With rev-vdW-DF2//r2SCAN+rVV10, we obtain for the etch step (*O)SiF3 + HF(g) + NH3(g) → *OH + NH3(g) + SiF4(g) (HF breaking the last Si-O back bond, with NH3 as the proton's relay; once the site has reacted with 2 HF) on amorphous SiO2 with 4.1 F per nm² (at the Si that starts bonded to F at 1.56, F at 1.57, F at 1.57 and O at 1.60 Å, whose 1.60 Å bond breaks, 1.45 nm² cell) (remark: not checked against measurements; a proton is already shared or passed in the adsorbed state; one patch of a glass that a learned potential made; one site of one small amorphous model; the surface is metastable, as it has a lower form) a pre-reaction coadsorption energy of the two molecules (negative values indicate binding) of -1.45 eV.
With HSE06-D3(BJ)//r2SCAN+rVV10 with a ωB97M-V cluster correction, we obtain for the etch step (*Ge)(*Si)GeF2 + HF(g) + H2O(g) → (*Si)GeF3 + *GeH + H2O(g) (HF breaking the Ge-Ge back bond, with H2O as the proton's relay; once the site has reacted with 1 HF) on Si$_{0.5}$Ge$_{0.5}$(100)-(2×1):H (one H per dimer atom) (reactive Ge, pre-reaction bond lengths F 1.75, F 1.77, Si 2.39, Ge 2.42 Å, 2.42 Å bond broken, 1.22 nm² supercell) (remark: not checked against measurements; one random arrangement of the alloy) a pre-reaction coadsorption energy of the two molecules (negative values indicate binding) of -0.89 eV, a relative energy of the separated products (separated reactants = 0) of -0.02 eV, a reaction energy ΔE$_{r}$ (free reactants to adsorbed products, desorption excluded) of -0.36 eV and an energy required to desorb the volatile reaction product of 0.34 eV.